{"compound": "ordered Cd0.5Zn0.5Se", "space_group": "I-42d", "system": "n-type carriers", "method": "HSE06 + SOC", "S (600 K, doping 1e+18 cm⁻³) [uV/K]": -320, "S (600 K, doping 1e+19 cm⁻³) [uV/K]": -143, "S (600 K, doping 1e+20 cm⁻³) [uV/K]": -43}
{"compound": "CaTa4O11", "space_group": "P6_322", "method": "r²SCAN", "elastic compliance sum S11 + S12 at 0 K [1/TPa]": 2.73, "s13(0 K) [1/TPa]": -0.80, "s33(0 K) [1/TPa]": 3.09}